Compound & Space group & System & Theory & Remark & Result \\
\hline
ScZr2Rh4Zn & R-3m & - & HSE06 & - & density of states N(E) averaged over approximately E_F ± 0.2 eV 0.441 states/eV per atom \\
LaAgCu & C2/m & (100) surface plane, 8.1 Å thin film & WC & - & density of states N(E) averaged over approximately E_F ± 0.2 eV 0.839 states/eV per atom \\
Rh2AgZn3 & Cmmm & (010) surface plane, 12.7 Å thin film & r²SCAN & - & density of states N(E) averaged over approximately E_F ± 0.2 eV 0.302 states/eV per atom \\
CaLaPdAu & - & (110) film, about 10 Å thick, with Ni for the outermost Au & PBEsol & - & density of states N(E) averaged over approximately E_F ± 0.2 eV 0.748 states/eV per atom \\
HfCu2 & I4/mmm & (110) surface, 6.9 Å film & v2-sregTM & - & density of states N(E) averaged over approximately E_F ± 0.2 eV 0.505 states/eV per atom \\
Ca3CuN2O & P4/mmm & - & HISS & - & density of states N(E) averaged over approximately E_F ± 0.2 eV 0.417 states/eV per atom \\
Nb2MoCo & Fm-3m & (110) surface plane, 4.4 Å thin film & HSE06 & - & density of states N(E) averaged over approximately E_F ± 0.2 eV 0.617 states/eV per atom; spin polarization near the Fermi level 35.00 %; maximum spin magnetic moment on a single atom 1.780 μ_B \\
NbSeTe & R3m & sheet, 3 layers & MS-B86bl & - & density of states N(E) averaged over approximately E_F ± 0.2 eV 0.963 states/eV per atom \\
TiNi5Cu2 & I4/mmm & (100) surface plane, 3.6 Å thin film & r²SCAN & - & density of states N(E) averaged over approximately E_F ± 0.2 eV 1.004 states/eV per atom \\
Ni4InSn6 & I-42m & (001) surface plane, 14.1 Å thin film & optB86b-vdW & - & density of states N(E) averaged over approximately E_F ± 0.2 eV 0.474 states/eV per atom \\
CaGa4 & I4/mmm & (100) surface plane, 10.8 Å thin film & LDA & doubtful & density of states N(E) averaged over approximately E_F ± 0.2 eV 0.350 states/eV per atom \\
Au2Ag8In & C2/m & (110) surface plane, 7.9 Å thin film & HSE06 & doubtful & density of states N(E) averaged over approximately E_F ± 0.2 eV 0.285 states/eV per atom \\
ScVAu4 & P4/mmm & - & HSE06 & - & density of states N(E) averaged over approximately E_F ± 0.2 eV 0.333 states/eV per atom; spin polarization near the Fermi level 1.87 %; maximum spin magnetic moment on a single atom 2.469 μ_B \\
Ca2MgCu4 & I4/mcm & (101) surface plane, 15.0 Å thin film & mBEEF & - & density of states N(E) averaged over approximately E_F ± 0.2 eV 0.439 states/eV per atom \\
Zr2Fe3Si & P63/mmc & (10-10) surface plane, 8.5 Å thin film & r²SCAN+rVV10 & - & density of states N(E) averaged over approximately E_F ± 0.2 eV 0.667 states/eV per atom; spin polarization near the Fermi level -13.21 %; maximum spin magnetic moment on a single atom 2.973 μ_B \\
Ba6O5F & C2/m & (010) surface plane, 5.8 Å thin film & HISS & - & density of states N(E) averaged over approximately E_F ± 0.2 eV 0.311 states/eV per atom \\